We ran r2SCAN+rVV10 on monoclinic In₂SbTe₂ [Cm, monoclinic] and found that its average volume per atom is 37 Å³ per atom.
We ran DFT (r2SCAN) on monoclinic Al₅RuCoFe₃ [Pm, monoclinic] and found that its magnetic moment is 0.6 μ_B/atom.